Computed values

Calculations on the (110) surface plane of AgPt (P4/nmm) (7.9 Å film) with DFT-r2SCAN yield a surface energy of 1.5 J/m2.